Calculated properties

Within N12-SX, Sn$_2$CaK$_2$S$_4$(010) in C2/m (6.0 Å thin film) is found to have a conduction band minimum below the vacuum level of 1.78 eV.

Within HSE12, YLaBC$_2$(100) in I4mm (7.5 Å thin film) is found to have a conduction band minimum below the vacuum level of 3.66 eV.

The (100) surface of Sr2SiO4 in P21/m (10.4 Å film) was studied in hybrid DFT (HSE06), where its conduction band minimum below the vacuum level equals 1.78 eV.

Within DFT (r2SCAN), RuCs$_2$O$_2$Cl$_4$(100) in I4/mmm (14.5 Å thin film) is found to have a conduction band minimum below the vacuum level of 5.19 eV.

zinc monoxide(110) in I4/m (11.6 Å thin film) was studied in WC, where its conduction band minimum below the vacuum level equals 4.41 eV. Experiment gives ZnO (P63mc) an electron affinity of 4.2 eV (approximate value).

tetragonal AISe(110) (10.7 Å thin film) was studied in DFT (PBEsol), where its conduction band minimum below the vacuum level equals 4.68 eV.

Within DFT (PBEsol), GdSeO$_3$Cl(010) in Pnma (7.0 Å thin film) is found to have a conduction band minimum below the vacuum level of 4.25 eV.

Cr$_2$Ag$_2$SiS$_6$(010) in C2/m (15.4 Å thin film) was studied in DFT (PBEsol) (remark: not the ground state), where its conduction band minimum below the vacuum level equals 4.89 eV.